First-principles data

ensemble Monte Carlo (on r2SCAN's valleys corrected by HSE06) predicts that Cd4Te3Se in Pmm2 (bands: hse06, direction: fastest, kelvin: 300, field: 100, length: 50) has an average electron velocity over the first 50 nm at 100 kV/cm of 4.01 10⁷ cm/s and a Monte Carlo electron mobility along the field of 1300 cm² V⁻¹ s⁻¹.